DFT results

BEEF-vdW, with its ensemble's spread gives Cu2MnAl Heusler alloy (space group Fm-3m) an E_form of -0.16 eV per atom.
PBE0 gives AgK₂S₄V (space group Fddd, orthorhombic) an E_form of -1.07 eV per atom.